DFT results

formula	symmetry	system	theory	remark	result
ferroelectric orthorhombic hafnium oxide	-	tungsten on the hafnium site, charge -2, spin 1, about C1 symmetry, nucleus: W with 6 O at 2.09 to 2.32 Å and 1 Hf at 2.88 Å, part of the defect and with the most spin	r²SCAN on HSE06 geometries	this charge is never the stable one; the electron may be partly the host's own	site spin magnetisation (Voronoi-cell integration) 1.502 electrons
silicon	-	interstitial magnesium, charge +1, spin 1/2, about Td symmetry, nucleus: Si with 4 Si at 2.36 Å, 7.09 Å from the atom with the most spin, mean of 4 alike	DD-PBE0 on HSE06 geometries	probably depends on the cell's size; sensitive to the k-mesh	site spin magnetisation (Voronoi-cell integration) 0.002 electrons
gallium arsenide	-	chromium on the gallium site, charge -1, spin 2, about Cs symmetry, nucleus: Ga with 4 As at 2.44 to 2.47 Å, 3.99 Å from the atom with the most spin, mean of 4 alike	HSE	-	site spin magnetisation (Voronoi-cell integration) 0.009 electrons; PAW-sphere s spin population of the atom 0.005 electrons; site-projected net spin of p character (PAW sphere) 0.004 electrons
gallium nitride	-	complex of manganese on the gallium site and calcium on the gallium site, charge 0, spin 3/2, about Cs symmetry, nucleus: Mn with 4 N at 1.77 to 1.93 Å, part of the defect and with the most spin	HSE	-	site spin magnetisation (Voronoi-cell integration) 3.028 electrons; PAW-sphere s spin population of the atom 0.020 electrons; site-projected net spin of p character (PAW sphere) 0.029 electrons; d-projected spin magnetization within the atom's PAW sphere 2.926 electrons
4H-silicon carbide	-	palladium on the silicon site, 4H polytype, charge -1, spin 3/2, on the hexagonal site of Si, about C3v symmetry, nucleus: Si with 4 C at 1.83 to 1.90 Å, 3.09 Å from the atom with the most spin, mean of 6 alike	HSE	-	site spin magnetisation (Voronoi-cell integration) 0.023 electrons; site-projected net spin of p character (PAW sphere) -0.002 electrons; d-projected spin magnetization within the atom's PAW sphere 0.011 electrons
monoclinic zirconia	No. 14	complex of yttrium on the zirconium site and niobium on the zirconium site, charge +1, spin 1/2, about C1 symmetry, nucleus: Nb with 7 O at 1.89 to 2.28 Å, part of the defect, 3.69 Å from the atom with the most spin	r²SCAN on HSE06 geometries	-	site spin magnetisation (Voronoi-cell integration) -0.003 electrons
HZO	No. 7	complex of interstitial hydrogen and lanthanum on the hafnium site, polar orthorhombic phase, Hf and Zr in alternate (001) planes, charge +1, spin 1/2, about C1 symmetry, nucleus: Hf with 7 O at 2.03 to 2.25 Å, 2.09 Å from the atom with the most spin	r²SCAN on HSE06 geometries	a lower, rearranged state exists	site spin magnetisation (Voronoi-cell integration) -0.011 electrons
cassiterite (tin dioxide)	-	silver on the tin site, charge -1, spin 1, about D2h symmetry, nucleus: Sn with 6 O at 2.06 to 2.07 Å, 5.86 Å from the atom with the most spin, mean of 12 alike	HSE	-	site spin magnetisation (Voronoi-cell integration) 0.000 electrons
hexagonal lanthanum oxide	No. 164	complex of an oxygen interstitial and hafnium on the lanthanum site, charge +2, spin 1/2, about C1 symmetry, nucleus: La with 7 O at 2.35 to 2.75 Å, 2.75 Å from the atom with the most spin	PBEsol on HSE06 geometries	-	site spin magnetisation (Voronoi-cell integration) -0.006 electrons
α-Al2O3	R-3c	Hf on Al's site next to Zn on Al's site, charge -1, spin 1/2, about C1 symmetry, nucleus: Hf with 6 O at 1.96 to 2.20 Å, part of the defect and with the most spin	PBEsol on HSE06 geometries	-	site spin magnetisation (Voronoi-cell integration) 0.548 electrons
cubic Y2O3	Ia-3	Ca on Y's site next to Zr on Y's site, charge -1, spin 1/2, on the Y site with 6 O at a mean 2.28 Å and the Y site with 6 O at a mean 2.28 Å, about C1 symmetry, nucleus: Y with 6 O at 2.27 to 2.33 Å, 3.82 Å from the atom with the most spin	r²SCAN on HSE06 geometries	-	site spin magnetisation (Voronoi-cell integration) 0.102 electrons
zinc-blende GaP	F-43m	Hg on Ga's site, charge 0, spin 1/2, about Cs symmetry, nucleus: Ga with 4 P at 2.33 to 2.37 Å, 2.33 Å from the atom with the most spin	r²SCAN on HSE06 geometries	probably depends on the cell's size; sensitive to the k-mesh	site spin magnetisation (Voronoi-cell integration) 0.000 electrons